Computed values

[RPBE//rev-vdW-DF2] H-transfer step from adsorbed CH2CHC to the Ru(0001) surface, CH2CHC* → CHCHC* + H*: forward barrier Ea,fwd, referenced to the adsorbed reactant = 0.38 eV